Simulation summary

We ran TASK on r2SCAN+rVV10 geometries on a ferroelectric Pca2_1 ZrO₂(111) film sandwiched between Ru(0001) electrodes under short-circuit conditions (8 cation monolayers, misfit taken up by straining the hcp Ru, atomically abrupt interfaces, no domain walls, polarization referred to the cubic fluorite structure) (remark: the same calculation in HSE06 missed its lab check) and found that its Schottky barrier for electrons Φ_Bn (P away from the contact) is 1.96 eV, its electron barrier height for polarization directed toward the interface is 2.24 eV, its Schottky barrier for holes Φ_Bp (P away from the contact) is 3.13 eV and its Φ_p (P pointing toward the interface) is 2.85 eV. When atomic F adsorbed on Hf/N-terminated HfN(100) is calculated with detailed balance with unit sticking on rev-vdW-DF2 (remark: this method missed its lab check on binding energies), the log10 of the thermal desorption rate constant k_des in s⁻¹ at 200 °C is -52.4, the log10 of the thermal desorption rate constant k_des in s⁻¹ at 300 °C is -40.7 and the log10 of the thermal desorption rate constant k_des in s⁻¹ at 400 °C is -32.5. We ran HISS on the Zn-vacancy pair (Zn_{Al}–V_{N}) in aluminum nitride (spin magnetic moments of 0 and 1 μB in charge states 0 and -1, respectively) (remark: such values missed their lab check) and found that its full width at half maximum of the emission band at 0 K for hole capture at charge -1 is 0.55 eV. We ran ωB97X-D3(BJ) on the gas-phase ligand exchange SiH2Br2 + BH3 → SiH3Br + BH2Br and found that its ΔS_rxn at 298 K and 1 bar is 10.4 J/(mol K) and its zero-point energy difference (products minus reactants) is 1.9 kJ/mol. When interstitial O near the interface of amorphous HfO2 on amorphous SiO2 (1.0 Å into the amorphous HfO2 from interface 2, bonded to 2 Hf + 1 O at charge +2, bonded to 2 Hf + 1 Si at charge -2) is calculated with TASK (remark: one site in one model; a metastable level in HSE06; the defect moves or rebonds away from this site; the same calculation in HSE06 missed its lab check), the Fermi level above the amorphous HfO₂ VBM at which charge states 0 and -1 have equal formation energy is 1.71 eV. We ran PBEsol on r2SCAN geometries on substitutional tin on an tantalum site in a-Ni₅₀Ta₅₀ (arithmetic mean over sites) (remark: not checked against measurements; a learned potential made the glass; only 2 sites gave a value) and found that its substitutional energy with respect to bulk tin and bulk tantalum is 0.04 eV. When an O atom (bonded to 2 Si at 1.65 to 1.67 Å with an angle of 170°; 1.4 Å from the defect's centre; 2.5 Å into the amorphous Si4O5N2 from the interface) at an O vacancy with added F (charge 0; spin moment 1 μB; 2.1 Å into the amorphous Si4O5N2 from the interface) in a stack of Si₄O₅N₂ on (001) silicon is calculated with PBEsol ΔSCF on HSE06 geometries (remark: atoms' shifts narrowly missed their lab check; one small model of the interface; the mean of any spin-split line), the O 1s BE shift vs. the same atom without the defect is 0.11 eV. When an added Co atom in a-HfAl₂O₅ (q = -1, midgap Fermi level, mean over the most stable site in each supercell) is calculated with DD-PBE0 on r2SCAN geometries (remark: not checked against measurements; a learned potential made the glass; the glass settled further in some cells), the solution energy relative to an isolated Co atom is 1.01 eV. When an In atom (bonded to 5 O and 1 H; to 5 O without the defect; 2.13 Å from the defect) at interstitial H (charge -1; as H on metal; nearest metals In at 1.8 Å, In at 2.1 Å, In at 2.8 Å, In at 3.1 Å and In at 3.2 Å) in amorphous In-Zn oxide (In:Zn = 5:1) is calculated with HSE06 on r2SCAN geometries (remark: such values missed their lab check, which had only other elements; a learned potential made the glass; usually not the lowest form at this charge), the C_Q (e²qQ/h) of ¹¹⁵In is -51 MHz. When an O atom (bonded to 3 Ga; 1.66 Å from the defect) at an O vacancy with one H 3.4 Å away (charge +1; as H on metal; the missing O was bonded to 2 Ga and 1 Zn; the metals nearest to the vacant site are Ga at 1.7 Å, Ga at 2.0 Å, Zn at 2.1 Å, Ga at 3.3 Å and Zn at 3.4 Å) in amorphous Ga-Zn oxide (Ga:Zn = 2:1) is calculated with r2SCAN (remark: not checked against measurements; a learned potential made the glass; without the cell's charged background, about 0.2 eV higher per unit of positive charge; with the core hole its sign may differ), the initial-state O 1s core-level shift (CLS) from the mean O binding energy in the defect-free film is 0.61 eV and the change in the atom's initial-state O 1s binding energy on introducing the defect is -0.19 eV. We ran r2SCAN on grain boundary diffusion of Cu along the Σ5 (310)[001] symmetric tilt grain boundary in fcc Ir (remark: this method missed its lab check) and found that its energy barrier for migration along [001] of the pair formed by Cu on an Ir site and an Ir vacancy is 1.52 eV, its energy barrier for migration along [13̄0] of the pair formed by Cu on an Ir site and an Ir vacancy is 1.52 eV, its Cu interstitial(cy) migration barrier along [001] is 1.81 eV and its Cu interstitial(cy) migration barrier along [13̄0] is 1.75 eV. When a Mo atom (in F6Mo; bonded to 6 F, and to O of the surface) of reacted MoF6 (turned into F6MoO (with O from the slab, on Zn)) on hydroxylated wurtzite ZnO(101̄0), with 3.0 terminal OH, 3.0 bridging OH and 3.0 H₂O per nm² of surface (adsorbed at an areal density of 0.75/nm²) is calculated with HSE06 ΔSCF on r2SCAN+rVV10 geometries (remark: its lab check passed, but had no case like this; its calibration, in a metal, may not carry over; other products may be lower; less sure, as electrons probably drifted into a level that the hole pulls down; functionals disagree widely; less sure for a transition metal in a compound), the Mo 3d5/2 binding energy (referenced to the vacuum level of the adsorbate-free surface, calibrated to one measured line) is 239.65 eV.